First-principles data

F-43m GaAs(111)B on P-3m1 SrZn2P2(0001) by r2SCAN+rVV10 with HSE06 band edges -> valence band lineup (GaAs measured from SrZn2P2) -0.149 eV, conduction band lineup (GaAs measured from SrZn2P2) -0.289 eV